formula, space group, functional, result
rock-salt lutetium bismuthide, #225, r2SCAN+rVV10, rms displacement along one axis at 0 K (Lu) 0.036 Å; rms displacement along one axis at 0 K (Bi) 0.032 Å
SnSbBS4, P21, r2SCAN+rVV10, volume 23 Å³/atom
BaSrAl2Ge2, P-3m1, r²SCAN, electron phonon coupling lambda 1.33; three lowest branches share of lambda 69 %; superconducting temperature 8.0 K; superconducting temperature anisotropic 8.2 K; superconducting temperature by McMillan's formula 7.9 K; superconducting temperature by Allen and Dynes formula 8.7 K
F5 O1 V3, #12, r2SCAN+U, "rms displacement at 298 K (V, a) 0.070 Å; rms displacement at 298 K (V, b) 0.085 Å; rms displacement at 298 K (V, c) 0.072 Å; rms displacement at 298 K (O, a) 0.078 Å; rms displacement at 298 K (O, b) 0.102 Å; rms displacement at 298 K (O, c) 0.076 Å"